- amorphous SiO2 with 4.1 OH/nm², reaction O-H* + Si2H6 → O-SiH3* + SiH4 (first ligand exchange), cell cross-section 1.45 nm² parallel to the surface: RPBE//r²SCAN+rVV10 (remark: not checked against measurements; one patch of a glass that a learned potential made) precursor-state adsorption energy before reaction (negative = bound) 0.21 eV, energy of reaction between isolated reactants and isolated products -0.66 eV, energy change from separated reactants to products still adsorbed on the surface -0.56 eV, energy of desorption of the gaseous product -0.11 eV
- H-covered Ge(111), reaction Si3H8(g) + H* → Si2H5* + SiH4(g) (exchange with a surface group; the molecule's Si atom gives one of its own H atoms to the leaving group, and takes the surface's) at a surface Ge atom, 1.25 nm² cell: rev-vdW-DF2//r²SCAN+rVV10 (remark: not checked against measurements) precursor-state adsorption energy before reaction (negative = bound) -0.30 eV, energy of reaction between isolated reactants and isolated products -0.52 eV, energy change from separated reactants to products still adsorbed on the surface -0.69 eV, energy of desorption of the gaseous product 0.18 eV
- hydroxylated β-Ga2O3(010), with 5.8 terminal OH and 5.8 bridging OH per nm², reaction O-H* + TiCl4 → O-TiCl3* + HCl (first ligand exchange), 1.37 nm² cell: HSE06-D3(BJ)//r²SCAN+rVV10 (remark: not checked against measurements) precursor-state adsorption energy before reaction (negative = bound) -1.96 eV, energy of the separated products relative to the separated reactants, at the best site found -1.53 eV
- unpassivated, adsorbate-free Si(001) surface, 2×1, reaction Si3H8(g) → SiH(SiH3)2* + H* (dissociative adsorption; SiH(SiH3)2 goes to the Ge atom and H to the Si atom) at the two atoms of one dimer (bare Si and bare Ge), cell cross-section 2.36 nm² parallel to the surface: RPBE//r²SCAN+rVV10 (remark: not checked against measurements) precursor-state adsorption energy before reaction (negative = bound) 0.14 eV, reaction energy from separated reactants to product -1.17 eV